## three-step thermal Mo ALD on Mo(110) (cyclopentadienylmolybdenum tricarbonyl hydride, then HI, then H2), doses: 10 Pa for 2 s then 100 Pa for 10 s then 100 Pa for 10 s, with 5 s purges
a mean-field microkinetic model on rev-vdW-DF2 (worse than guessing on published processes) results
remark: this model missed its lab check; the model has no sink for the precursor's carbon, so any that stays limits growth; no growth of Mo, with solid C favoured; that may be false, as this functional puts deposition too far uphill
net growth per cycle (GPC) of Mo at 100 °C: 0.00 atoms/nm²